Calculated properties

When the Nb–N complex (NbHf–NO) in monoclinic hafnia (space group P2$_{1}$/c, no. 14) (minimum-energy configuration at every charge state) is calculated with hybrid DFT (HSE06) (remark: its two charges lie on unlike sites or axes; not checked against measurements), the (0/1-) CTL above the VBM is 4.32 eV, the pressure coefficient of ε(0/-1) − E$_{V}$ is 18 meV/GPa and the pressure coefficient of the (0/-1) transition level relative to the conduction band, as depth below the CBM is -17 meV/GPa. We ran DFT (r2SCAN) on Ge on Si's site next to Sn on Si's site in alpha-quartz SiO2 (space group P3221) (net spin 0 μB at charge 0 and 1 μB at charge -1) (remark: the same atoms are lower as another defect; this method missed its lab check) and found that its (0/1-) CTL above the VBM is 5.06 eV and its (0/1-) CTL below the CBM is 1.55 eV. We ran r2SCAN with HSE06 band edges on Re on the Zr site (ReZr) in ordered Hf$_{0.5}$Zr$_{0.5}$O$_{2}$ (space group P-1, no. 2) (ordered alloy) (remark: spin-orbit coupling matters here, and is left out; less sure for a partly filled d or f shell; an unsure finite-size correction; a charge may not be stable; the host's gap may be too narrow) and found that its (3-/4-) CTL above the VBM is 4.77 eV, its (3-/4-) CTL below the CBM is 0.61 eV, its (4-/5-) CTL above the VBM is 4.83 eV and its (4-/5-) CTL below the CBM is 0.55 eV. When N on Se's site in α-GeSe (space group Pnma) is calculated with hybrid DFT (HSE06) (remark: not converged with the cell's size; a charge may not be stable; not checked against measurements), the (1+/0) CTL above the VBM is 0.12 eV and the (0/1-) CTL above the VBM is 0.19 eV. We ran DD-RSH-CAM on Mo at an interstitial site (Mo$_{i}$) in luzonite-type Ga$_{0.75}$Al$_{0.25}$As (ordered alloy) (remark: a lower state may be missing; less sure for a partly filled d or f shell; this method missed its lab check) and found that its (2+/1+) CTL above the VBM is 0.47 eV, its (2+/1+) CTL below the CBM is 1.42 eV, its (1+/0) CTL above the VBM is 0.94 eV and its (1+/0) CTL below the CBM is 0.95 eV. When a Cu substitutional on B in c-boron nitride (net spin 3 μB at charge +1 and 2 μB at charge 0) is calculated with DFT (r2SCAN) (remark: this method missed its lab check), the (1+/0) CTL above the VBM is 0.45 eV and the (1+/0) CTL below the CBM is 4.54 eV. We ran r2SCAN with HSE06 band edges on Pd on the In site (PdIn) in ordered In$_{0.25}$Al$_{0.75}$P (space group P-43m, no. 215) (ordered alloy) (remark: less sure for a partly filled d or f shell; the host's gap may be too narrow) and found that its (1+/0) CTL above the VBM is 0.48 eV, its (1+/0) CTL below the CBM is 1.92 eV, its (0/1-) CTL above the VBM is 1.20 eV, its (0/1-) CTL below the CBM is 1.21 eV, its (1-/2-) CTL above the VBM is 1.95 eV and its (1-/2-) CTL below the CBM is 0.45 eV. When the vacancy–C complex (VAl–CN) in AlN (aluminum nitride) (total spin moment of 1 μB in the +3 charge state and 0 μB in the +2 charge state) is calculated with HISS (remark: it has rearranged away from the named sites; the same atoms are lower as another defect; an unsure charge correction; this method missed its lab check), the (3+/2+) CTL above the VBM is 1.46 eV and the (3+/2+) CTL below the CBM is 5.16 eV.